Simulation summary

Br6KMgTi in No. 9 by r²SCAN+U+rVV10 → formation energy -1.64 eV/atom
AtCdSb in No. 11 by r²SCAN+rVV10 → formation energy -0.26 eV/atom
CsF3Zn in No. 194 by r²SCAN → formation energy -2.77 eV/atom
Cd2PbRb2Te4 in No. 12 by r²SCAN+rVV10 → formation energy -0.81 eV/atom
InPd8V2 in No. 12 by r²SCAN → formation energy -0.33 eV/atom
BrFe2I5 in No. 1 by r²SCAN+U+rVV10 → formation energy -0.27 eV/atom
Ni3Sn2Y in No. 189 by r²SCAN → formation energy -0.44 eV/atom
ZnMn4S8 in F-43m by r²SCAN → formation energy -0.83 eV/atom
Pd9TeTi2 in No. 123 by r²SCAN → formation energy -0.51 eV/atom
Hf2RhZr in No. 123 by r²SCAN → formation energy -0.46 eV/atom
Al28V in No. 217 by r²SCAN → formation energy 0.06 eV/atom
C14H12O3 in P-1 by r²SCAN+rVV10 → formation energy -0.21 eV/atom
CrF6Mn2 in No. 136 by r²SCAN+U → formation energy -2.85 eV/atom
Fe2Ni8Rh in No. 12 by r²SCAN → formation energy -0.07 eV/atom
PtRh6Sn in No. 12 by r²SCAN → formation energy -0.13 eV/atom
Bi3Ge2La6Te in No. 12 by r²SCAN+rVV10 → formation energy -1.25 eV/atom